Computed values

With r2SCAN+rVV10, we obtain for Au(111) on top of LiNbO3(11-20) a minimum interfacial distance of 2.40 Å and an interfacial dipole shift of -0.0837 eV.
With r2SCAN+rVV10, we obtain for CaAg(010) on top of AlN(10-10) a minimum interfacial distance of 2.34 Å and an interfacial dipole shift of -1.04 eV.
With r2SCAN+rVV10, we obtain for HfSiS(001) on top of ZnGa2S4(100) a minimum interfacial distance of 3.25 Å and an interfacial dipole shift of 0.0884 eV.
Calculations on VN(100) on top of CaS(100), lattice match 2 with r2SCAN+rVV10 yield a minimum interfacial distance of 2.51 Å and an interfacial dipole shift of 0.550 eV.
Calculations on Al(111) on top of cubic HfO2(111) with r2SCAN+rVV10 yield a minimum interfacial distance of 1.90 Å and an interfacial dipole shift of 0.313 eV.
Calculations on CoAl(100) on top of GaF3(11-20), lattice match 2 with r2SCAN+rVV10 yield a minimum interfacial distance of 1.68 Å and an interfacial dipole shift of -3.40 eV.
Calculations on monoclinic Al2O3(100) on top of cubic C(100) with r2SCAN+rVV10 yield a minimum interfacial distance of 1.48 Å.
With r2SCAN+rVV10, we obtain for Fe(110) on top of CaO(100) a minimum interfacial distance of 2.04 Å and an interfacial dipole shift of 3.25 eV.